Compound  Space group  Method  Distance to the next valence band [eV]
Ag2HfF6  C2/c  r²SCAN  0.00
silver nitrate (AgNO₃)  No. 160  r²SCAN  0.52
C34H18O2  C2  r2SCAN+rVV10  0.02
Li₂Ag₄P₆O₁₈·2H₂O  No. 2  r²SCAN  0.14